First-principles data

According to r²SCAN with a full core hole, an O atom (neighbours Ga at 1.90 Å (which has 5 O), In at 2.09 Å (6 O), In at 2.14 Å (6 O)) in amorphous In-Ga-Zn oxide (In:Ga:Zn = 5:1:3) (defect-free, quenched sample 3, 1 eV broadening, energy scale calibrated to ZnO's measured peak) (remark: not checked against measurements; a learned potential made the glass) has a peak cross-section of the O K-edge absorption (1st of 2 peaks) of 1.07 Mb and a peak cross-section of the O K-edge absorption (2nd of 2 peaks) of 0.58 Mb.
According to r²SCAN on HSE06 geometries, a single vacancy in cubic diamond (C) (charge -1, spin 3/2, about Td symmetry, nucleus: C with 4 C at 1.54 to 1.55 Å, 2.44 Å from the atom with the most spin, mean of 12 alike) has a net spin on the atom (in its Voronoi cell) of 0.034 electrons.